3C-SiC in F-43m, Zr on C's site, charge +2, Zr relaxed off the site, like an interstitial beside a vacancy, no free-carrier scattering, 1e20 defects/cm³ | HSE06 (partly with r2SCAN force constants) + T-matrix and Boltzmann transport (remark: the same calculation in r2SCAN missed its lab check on dopants that give free carriers; the defect's scattering is probably a little low; may not be converged in the phonon mesh; from a small supercell, whose images affect the defect strongly) | lattice thermal conductivity at room temperature with defect scattering from force-constant changes only 201 W m⁻¹ K⁻¹
ZnInGaO4 in R3m, No. 160, In vacancy, ordered cell, q = -3, no phonon-electron scattering, isotropic average | HSE06 (partly with r2SCAN force constants) + T-matrix and Boltzmann transport (remark: the same calculation in r2SCAN missed its lab check on dopants that give free carriers; the defect's scattering is probably a little low; the real, disordered material conducts heat much less well; a lower structure may have been missed; this charge state may not be the stable one) | phononic thermal conductivity at room temperature with 1 × 10¹⁷ defects per cubic centimeter 25.4 W m⁻¹ K⁻¹ | κ_L at room temperature with 1 × 10¹⁸ defects/cm³ 25.2 W m⁻¹ K⁻¹ | phononic thermal conductivity at room temperature with 1 × 10¹⁹ defects per cubic centimetre 23.9 W m⁻¹ K⁻¹ | lattice contribution to the thermal conductivity at room temperature with 1 × 10²⁰ defects per cm³ 17.2 W m⁻¹ K⁻¹ | k_L (300 K, defect conc. 1e21 cm⁻³) 7.45 W m⁻¹ K⁻¹
diamond (C), Br_C center, q = +1, defect density 1×10²⁰ cm⁻³, without phonon-carrier scattering | HSE06 (partly with r2SCAN force constants) + T-matrix and Boltzmann transport (remark: the same calculation in r2SCAN missed its lab check on dopants that give free carriers; from a small supercell, whose images affect the defect strongly; the force constants are rough) | lattice thermal conductivity at room temperature with defect scattering from the mass difference only 638 W m⁻¹ K⁻¹ | lattice thermal conductivity at room temperature with defect scattering from force-constant changes only 586 W m⁻¹ K⁻¹
diamond-cubic Ge in Fd-3m, No. 227, O_Ge center, -1 charge state, spin 1/2, O relaxed to an interstitial-like position next to its vacated site, excluding scattering by free carriers | PBEsol (partly with r2SCAN force constants) + T-matrix and Boltzmann transport (remark: the same calculation in r2SCAN missed its lab check on dopants that give free carriers; leaves out scattering by the defect's spin or reorientation; rough, as it's largely extrapolated to long waves; from a small supercell, whose images affect the defect strongly; the host's gap nearly or wholly closes in this functional; rough, as an atom is too loosely held to be harmonic; the force constants are rough; sensitive to a small gap between the defect's levels) | k_L (300 K, defect conc. 1e21 cm⁻³) 5.41 W m⁻¹ K⁻¹
wurtzite GaN in P6_3mc, No. 186, W_Ga center, charge state +3, free-carrier scattering neglected, directionally averaged | r2SCAN + T-matrix and Boltzmann transport (remark: this method missed its lab check on dopants that give free carriers; the defect's scattering is probably a little low) | phononic thermal conductivity at room temperature with 1 × 10¹⁷ defects per cubic centimeter 239 W m⁻¹ K⁻¹ | κ_L at room temperature with 1 × 10¹⁸ defects/cm³ 231 W m⁻¹ K⁻¹ | phononic thermal conductivity at room temperature with 1 × 10¹⁹ defects per cubic centimetre 183 W m⁻¹ K⁻¹ | lattice contribution to the thermal conductivity at room temperature with 1 × 10²⁰ defects per cm³ 88.4 W m⁻¹ K⁻¹ | k_L (300 K, defect conc. 1e21 cm⁻³) 30.8 W m⁻¹ K⁻¹
cubic GaP, Cl_P center, q = +2, defect density 1×10²⁰ cm⁻³, without phonon-carrier scattering | r2SCAN + T-matrix and Boltzmann transport (remark: this method missed its lab check on dopants that give free carriers; the defect's scattering is probably a little low) | lattice thermal conductivity at room temperature with defect scattering from force-constant changes only 36.7 W m⁻¹ K⁻¹
zinc-blende InP, As_In center, q = +2, defect density 1×10²⁰ cm⁻³, without phonon-carrier scattering | r2SCAN + T-matrix and Boltzmann transport (remark: this method missed its lab check on dopants that give free carriers) | lattice thermal conductivity at room temperature with defect scattering from the mass difference only 48.2 W m⁻¹ K⁻¹
α-Al2O3, Zn_i center, q = +2, defect density 1×10²⁰ cm⁻³, without phonon-carrier scattering, orientational average | r2SCAN + T-matrix and Boltzmann transport (remark: this method missed its lab check on dopants that give free carriers; the defect's scattering is probably a little low) | lattice thermal conductivity at room temperature with a boundary scattering length of 20 nm 10.4 W m⁻¹ K⁻¹ | lattice thermal conductivity at room temperature with a boundary scattering length of 100 nm 16.3 W m⁻¹ K⁻¹ | lattice thermal conductivity at room temperature with a boundary scattering length of 1000 nm 24.0 W m⁻¹ K⁻¹